We ran DFT-r2SCAN on a dilute Si dopant in SrNi2P2 in I4/mmm (remark: it replaces P; with a chemical potential of -0.56 eV for the replaced atom) and found that its solution energy E_sol (elemental solute reference) is 0.27 eV.

We ran DFT-r2SCAN on a dilute Cu solute in AgAu2 in Immm (remark: it replaces Ag; with a chemical potential of -0.12 eV for the replaced atom) and found that its solution energy E_sol (elemental solute reference) is 0.15 eV.

We ran DFT-r2SCAN on a dilute Se dopant in L10 CoPt (remark: it replaces Co; with a chemical potential of -0.1 eV for the replaced atom) and found that its solution energy E_sol (elemental solute reference) is 1.22 eV.

We ran DFT-r2SCAN on a dilute Hf dopant in WGe2 in I4/mmm (remark: it replaces W; with a chemical potential of 0.0 eV for the replaced atom) and found that its solution energy E_sol (elemental solute reference) is -1.00 eV.

We ran DFT-r2SCAN on a dilute Si dopant in NbCoAs in Pnma (remark: it replaces As; with a chemical potential of -1.25 eV for the replaced atom) and found that its solution energy E_sol (elemental solute reference) is -1.95 eV.

We ran DFT-r2SCAN on a dilute Cu dopant in D019 Mn3Ga in P6_3/mmc (remark: it replaces Ga; with a chemical potential of -0.61 eV for the replaced atom) and found that its solution energy E_sol (elemental solute reference) is 0.02 eV.

When a dilute Mn dopant in η2-CuAl is calculated with DFT-r2SCAN (remark: it replaces Cu; with a chemical potential of -0.32 eV for the replaced atom), the solution energy E_sol (elemental solute reference) is 0.06 eV.

When a dilute V dopant in Ru3IrO8 in Immm is calculated with DFT-r2SCAN (remark: it replaces Ru; with a chemical potential of -1.38 eV for the replaced atom), the solution energy E_sol (elemental solute reference) is -5.41 eV.

We ran DFT-r2SCAN on a dilute Fe dopant in Zr3AlN in Cmcm (remark: it replaces Al; with a chemical potential of -1.34 eV for the replaced atom) and found that its solution energy E_sol (elemental solute reference) is 0.24 eV.

We ran DFT-r2SCAN on a dilute Zn dopant in Mn3IrGe in P2_13 (remark: it replaces Mn; with a chemical potential of -0.2 eV for the replaced atom) and found that its solution energy E_sol (elemental solute reference) is 0.00 eV.

We ran DFT-r2SCAN on a dilute Pd solute in Ta3Al2C in P4132 (remark: it replaces Al; with a chemical potential of -0.42 eV for the replaced atom) and found that its solution energy E_sol (elemental solute reference) is -1.22 eV.

We ran DFT-r2SCAN on a dilute Cr solute in V3Au2 in I4/mmm (remark: it replaces Au; with a chemical potential of -0.21 eV for the replaced atom) and found that its solution energy E_sol (elemental solute reference) is 0.48 eV.

When a dilute Mn dopant in tetragonal Fe2B in I4/mcm is calculated with DFT-r2SCAN (remark: it replaces Fe; with a chemical potential of -0.19 eV for the replaced atom), the solution energy E_sol (elemental solute reference) is -0.18 eV.

When a dilute Al dopant in ZrSnTe in P4/nmm is calculated with DFT-r2SCAN (remark: it replaces Sn; with a chemical potential of -0.2 eV for the replaced atom), the solution energy E_sol (elemental solute reference) is -0.47 eV.

We ran DFT-r2SCAN on a dilute Co dopant in Ti6Si2B in P-62m (remark: it replaces B; with a chemical potential of -1.97 eV for the replaced atom) and found that its solution energy E_sol (elemental solute reference) is 0.07 eV.

We ran DFT-r2SCAN on a dilute F solute on N's site in δ-WN in P-6m2 (remark: with a chemical potential of -0.94 eV for the replaced atom) and found that its solution energy E_sol (elemental solute reference) is -0.25 eV.

When a dilute Bi dopant in TiAl3 in I4/mmm is calculated with DFT-r2SCAN (remark: it replaces Al; with a chemical potential of -0.34 eV for the replaced atom), the solution energy E_sol (elemental solute reference) is 1.19 eV.

When a dilute Mn dopant in filled skutterudite LaRu4Sb12 is calculated with DFT-r2SCAN (remark: it replaces Ru; with a chemical potential of -0.98 eV for the replaced atom), the solution energy E_sol (elemental solute reference) is -0.79 eV.

We ran DFT-r2SCAN on a dilute In dopant in Pt (remark: it replaces Pt) and found that its solution energy E_sol (elemental solute reference) is -1.60 eV, its enthalpy of dissolution per solute atom at saturation is 0.13 eV, its solute-induced volume change is 3.4 Å³ per solute atom and its binding energy E_b of the most strongly bound adjacent solute–vacancy pair is 0.08 eV.

When a dilute Sn solute in CoGa3 in P42/mnm is calculated with DFT-r2SCAN (remark: it replaces Ga; with a chemical potential of -0.14 eV for the replaced atom), the solution energy E_sol (elemental solute reference) is 0.60 eV.

When a dilute Rh dopant in Mn2Ge in P6_3/mmc is calculated with DFT-r2SCAN (remark: it replaces Mn; with a chemical potential of -0.09 eV for the replaced atom), the solution energy E_sol (elemental solute reference) is -0.93 eV.

When a dilute Co dopant in MnP-type PdSi in Pnma is calculated with DFT-r2SCAN (remark: it replaces Pd; with a chemical potential of -1.02 eV for the replaced atom), the solution energy E_sol (elemental solute reference) is -0.69 eV.

We ran DFT-r2SCAN on a dilute Ga solute in Ti5Ge3 in P63/mcm (remark: it replaces Ge; with a chemical potential of -1.94 eV for the replaced atom) and found that its solution energy E_sol (elemental solute reference) is -1.33 eV.

When a dilute Cr dopant in beta-Mn-type Mo3Al2C is calculated with DFT-r2SCAN (remark: it replaces Mo; with a chemical potential of -0.2 eV for the replaced atom), the solution energy E_sol (elemental solute reference) is -0.07 eV.

We ran DFT-r2SCAN on a dilute Cu dopant in Ca4Ni3C5 in C2/m (remark: it replaces Ni; with a chemical potential of -0.28 eV for the replaced atom) and found that its solution energy E_sol (elemental solute reference) is 0.20 eV.

When a dilute V dopant in ordered TiGe1.5Si0.5 in C222_1 is calculated with DFT-r2SCAN (remark: it replaces Ti; with a chemical potential of -1.33 eV for the replaced atom), the solution energy E_sol (elemental solute reference) is -0.63 eV.

When a dilute Sn dopant in Eu2Mn5Al12 in R-3m is calculated with DFT-r2SCAN (remark: it replaces Mn; with a chemical potential of -0.49 eV for the replaced atom), the solution energy E_sol (elemental solute reference) is 0.32 eV.

We ran DFT-r2SCAN on a dilute P dopant in TiCoSi in Pnma (remark: it replaces Si; with a chemical potential of -1.37 eV for the replaced atom) and found that its solution energy E_sol (elemental solute reference) is -2.44 eV.

When a dilute Te dopant in α-Zr in P6_3/mmc is calculated with DFT-r2SCAN (remark: it replaces Zr), the solution energy E_sol (elemental solute reference) is -1.25 eV, the enthalpy of dissolution per solute atom at saturation is 1.06 eV, the solute-induced volume change is -4.6 Å³ per solute atom and the binding energy E_b of the most strongly bound adjacent solute–vacancy pair is 0.44 eV.

We ran DFT-r2SCAN on a dilute Sn dopant in La3In4Ge in I4/mcm (remark: it replaces Ge; with a chemical potential of -0.89 eV for the replaced atom) and found that its solution energy E_sol (elemental solute reference) is -0.98 eV.

When dilute oxygen on the boron site (O_B) in orthorhombic FeB4 is calculated with DFT-r2SCAN (remark: with a chemical potential of 0.0 eV for the replaced atom), the solution energy E_sol (elemental solute reference) is -0.89 eV.

When a dilute Cu dopant in A15 Ti3Sb is calculated with DFT-r2SCAN (remark: it replaces Sb; with a chemical potential of -1.78 eV for the replaced atom), the solution energy E_sol (elemental solute reference) is 0.30 eV.